{"formula": "Hf4AsSnN2", "sg": "P-6m2", "case": "in the unit cell of Hf4AuSnN2", "xc": "DFT-r2SCAN", "electronic DOS in a window of about ±0.2 eV centered on the Fermi energy [states/eV per atom]": 0.372}
{"formula": "Mg2ZnC3N6", "sg": "C2/m", "xc": "DFT-r2SCAN", "average volume per atom [Å³/atom]": 10.7}
{"formula": "AgMnInTe3", "sg": "P1", "case": "+1.5% biaxial strain in the (100) plane", "xc": "DFT-r2SCAN", "net magnetization [μ_B/atom]": 0.00}
{"formula": "γ-TiAl", "sg": "P4/mmm", "xc": "SevenNet-0 (machine-learned potential)", "remark": "without LO-TO splitting", "top zone-centre optical mode [1/cm]": 256}
{"formula": "CaRu2C2", "sg": "Fddd", "xc": "OFR2", "formation energy [eV per atom]": -0.16}
{"formula": "thortveitite-type Sc2Ge2O7", "sg": "C2/m", "xc": "DFT-PBEsol", "Debye temperature from elastic constants [K]": 522.4}
{"formula": "Cs2KCuF6 double perovskite", "case": "biaxially strained by -0.8% in the (111) plane", "xc": "AK13", "max. atomic spin moment m_s [μ_B]": 1.121}
{"formula": "AlGeSi6", "sg": "R3", "xc": "OFR2", "remark": "doubtful: it includes the strain energy of another functional's geometry", "formation energy [eV per atom]": 0.19}